[DD-PBE0 on HSE06 geometries] beta-Si3N4 (space group P63/m), O on N's site next to interstitial O, charge 0, spin 1/2, on the N site with 3 Si at a mean 1.73 Å, about Cs symmetry, nucleus: Si with 4 N at 1.71 to 1.77 Å, 2.92 Å from the atom with the most spin, mean of 2 alike: net spin on the atom (in its Voronoi cell) = 0.001 electrons
[PBEsol on HSE06 geometries] diamond cubic silicon, Ptᵢ, charge +1, spin 1/2, about C2h symmetry, nucleus: Si with 4 Si at 2.36 to 2.37 Å, 5.96 Å from the atom with the most spin, mean of 4 alike (remark: probably depends on the cell's size): net spin on the atom (in its Voronoi cell) = 0.011 electrons
[r²SCAN on HSE06 geometries] 4H-silicon carbide, nearest-neighbor N_C–Oᵢ pair, 4H polytype, charge 0, spin 1/2, on the quasi-cubic site of C, about Cs symmetry, nucleus: C with 4 Si at 1.88 to 1.91 Å, 3.51 Å from the atom with the most spin, mean of 2 alike (remark: this charge is never the stable one): net spin on the atom (in its Voronoi cell) = 0.004 electrons
[r²SCAN on HSE06 geometries] m-hafnium oxide, Ta_Hf, charge 0, spin 1/2, about C1 symmetry, nucleus: Hf with 7 O at 2.04 to 2.24 Å, 3.42 Å from the atom with the most spin: net spin on the atom (in its Voronoi cell) = 0.011 electrons